Simulation summary

HSE06 gives Sn3Zn2SeSTe3 (Cm) an average distance from the Sn site to the atoms in its nearest-neighbour shell of 3.062 angstrom.

PBEsol predicts that Y2In2AlN5 (No. 166) (under +3% shear between [0001] and [11-20]) has a static dielectric constant κ of 38.6.

r²SCAN gives ScZrP2 (I41/amd) a volumetric mass density of 4.431 g/cm^3, a mean NN distance of 2.643 angstrom, an a-axis length of 5.289 angstrom, a length of lattice vector c of 10.62 angstrom and an average distance from the Zr site to its 6 nearest neighbors of 2.652 angstrom.

SevenNet-l3i5 (machine-learned potential) predicts that TaTi2MoCo2 (No. 42) has an enthalpy of formation of -0.33 eV per atom.

PBEsol+DMFT predicts that Ni3Ag (No. 221) (lattice parameters set to Ni3In values) has a largest screened d-shell local moment in the paramagnetic phase of 0.451 μB, a maximum instantaneous local moment of a d shell of 1.028 μB and a quasiparticle mass renormalization of 3.113.

HSE06 gives Zr2GaSb3 (No. 115) (remark: without LO-TO splitting) an ω_max(Γ) of 205 cm-1.

PBEsol predicts that MgHf2B6 (No. 191) has a second-order elastic constant C33 of 432.3 GPa, a second-order elastic constant C44 of 200.1 GPa, a Poisson's ratio (Voigt–Reuss–Hill average) of 0.140, a longitudinal acoustic velocity (polycrystalline average) of 7.698 km s⁻¹, a polycrystalline shear wave velocity of 4.980 km s⁻¹ and a θD^el of 764.4 K.

PBEsol predicts that CaPb2F6 (No. 71) has a lowest optical phonon frequency at Γ (imaginary shown as negative) of 58.41 cm-1, an average electronic part of the relative permittivity of 3.078 and an orientationally averaged refractive index in the long-wavelength limit of 1.754.

AM05 predicts that ScHf2Ir3 (No. 123) has a calculated bandgap of 0.00 eV.

vdW-DF2 predicts that Lu4SnN2S (No. 187) (lattice parameters set to Sc4SnN2S values) has a mean density of states in a window of roughly ±0.2 eV centred on EF of 0.267 states/eV per atom.

HSE12s gives Sc2PtAg (P4/mmm) a Voigt–Reuss–Hill shear modulus of 38.47 GPa, an E_Hill of 102.6 GPa, a second-order elastic constant C11 of 155.8 GPa, a second-order elastic constant C12 of 86.01 GPa, a second-order elastic constant C13 of 85.46 GPa and a second-order elastic constant C33 of 113.6 GPa.

PBEsol+DMFT predicts that NiBi2 (No. 12) (uniaxially strained by +1.6% along [001]) has a largest screened d-shell local moment in the paramagnetic phase of 0.044 μB, a maximum instantaneous local moment of a d shell of 0.962 μB and a quasiparticle mass renormalization of 1.151.